Calculated properties

## Sn-doped monoclinic HfO2 (P21/c) with 6.25% of cation sites substituted, in-plane cell vectors of the polar phase's (111) plane scaled by +2% biaxial strain, own orientation of lowest energy, one special quasi-random Hf30Sn2O64 cell
r2SCAN+rVV10 results
Born effective charge Z* of Sn (average): 4.55 e
Born effective charge Z* of Hf (average): 5.15 e
Born effective charge Z* of O (average): -2.56 e

## polar orthorhombic (Pca21) HfO2 with Sn on 3.12% of the cation sites and uncompensated vacancies on 3.12% of the O sites, stress-free, one quasi-random Hf31SnO62 cell
r2SCAN+rVV10 results
Born effective charge Z* of Sn (average): 1.92 e
Born effective charge Z* of Hf (average): 5.23 e
Born effective charge Z* of O (average): -2.65 e

## polar orthorhombic HfO2 containing Sn on 6.25% of cation sites and uncompensated V_O on 3.12% of O sites, unstressed, disorder represented by a single Hf30Sn2O62 quasirandom cell
r2SCAN+rVV10 results
Born effective charge Z* of Sn (average): 3.39 e
Born effective charge Z* of Hf (average): 5.22 e
Born effective charge Z* of O (average): -2.64 e

## tetragonal (P42/nmc) HfO2 doped with 3.12 at.% Sn (cation basis), unstressed, disorder represented by a single Hf31SnO64 quasirandom cell
r2SCAN+rVV10 results
Born effective charge Z* of Sn (average): 4.38 e
Born effective charge Z* of Hf (average): 5.27 e
Born effective charge Z* of O (average): -2.62 e